According to HISS, an O vacancy in the interfacial region of orthorhombic HfO<sub>2</sub>(100) on amorphous SiO<sub>2</sub> (0.3 Å into the orthorhombic HfO2 from interface 1) (remark: one site in one model; a metastable level in HSE06; includes a wider rearrangement of the stack; the same calculation in HSE06 missed its lab check) has a defect charge transition energy (+2/+1) above the valence band edge of orthorhombic HfO<sub>2</sub> of 5.38 eV and a defect charge transition energy (+1/0) above the valence band edge of orthorhombic HfO<sub>2</sub> of 3.57 eV.